Calculated properties

Task: estimate the HSE06 on r2SCAN geometries result for an O atom (neighbours Ga at 1.92 Å (which has 3 O), Zn at 1.99 Å (4 O), Zn at 2.13 Å (4 O), In at 2.25 Å (4 O); 2.93 Å from the defect) at an O vacancy holding one H (charge 0; as H on metal; the missing O was bonded to 2 In and 1 Ga; nearest metals Ga at 1.7 Å, In at 2.6 Å, Ga at 2.9 Å, Zn at 3.2 Å and Ga at 3.5 Å) in amorphous InGaZnO$_4$ with a low mass density of 5.53 g cm⁻³ (remark: not checked against measurements; a learned potential made the glass; it may ionize in a larger cell; this form is never the stable one in HSE06).
Answer: ¹⁷O isotropic hfcc -120 MHz, ¹⁷O hyperfine coupling A$_{xx}$ (smallest-magnitude principal value) -108 MHz, intermediate-magnitude principal component of the oxygen-17 hyperfine interaction -109 MHz and ¹⁷O hyperfine coupling A$_{zz}$ (largest-magnitude principal value) -145 MHz